Task: estimate the GGA-PBEsol result for KBaSc(BO3)2 (R3m).
Answer: theoretical density 4.11 g cm⁻³

Q: What does HSE give for CsGaS2-mC16?
A: The calculated minimum direct band gap is 4.44 eV.

Task: estimate the r²SCAN (on a learned potential's structures, which DFT didn't relax again where its forces were small, with any size correction from that potential's own relaxations) result for cubic BaSnO3 (Pm-3m) (ion: H, by: interstitial, directions: 1).
Answer: E_m(H_i) 0.40 eV

Q: What does RPBE harmonic vibrations give for platinum on osmium (0001) at 285 °C under an applied strain of −2%?
A: The ν(M–CO) of atop CO is 452 1/cm.

Task: estimate the GGA-PBE result for the Σ5(310) symmetric tilt grain boundary of Ni doped with Cl.
Answer: γ_GB -0.274 J/m2, solute segregation energy -1.89 eV per solute, strengthening/embrittling energy (positive if embrittling) 2.89 eV per solute and segregation energy of the most weakly bound segregant -1.89 eV

Q: What does r²SCAN give for the (001) surface of Ti3Ge3Sb2S (Cmme)?
A: The specific surface energy is 0.61 J/m2.

Task: estimate the r²SCAN result for AlN: AlN with 2 C and 1 H added, structure 24d66e.
Answer: energy change from the start -4.80 eV

Task: estimate the r²SCAN result for Fe3GaAlB3 (Pmma).
Answer: net magnetic moment μ 0.00 Bohr magnetons per atom

Task: estimate the r²SCAN+rVV10 result for Y5Th3Rh8 (Pm-3m).
Answer: theoretical density 9.80 g cm⁻³, energy relative to the most stable decomposition products 86 meV/atom, cohesive energy per atom 6.29 eV atom⁻¹ and D(E_F) 0.54 per eV per atom

Q: What does GGA-PBE give for Th3In (Pm-3n)?
A: The net magnetic moment μ is 0.00 Bohr magnetons per atom.

Task: estimate the r²SCAN result for CaThGe3 (Immm).
Answer: formation energy from the elements -0.70 eV atom⁻¹

Task: estimate the the study of doping limits (r²SCAN, against HSE06's band edges) result for Sr2OsH6 (Fm-3m).
Answer: E_C − E_F at the n-type doping limit -0.33 eV and E_F − E_V at the p-type doping limit 0.69 eV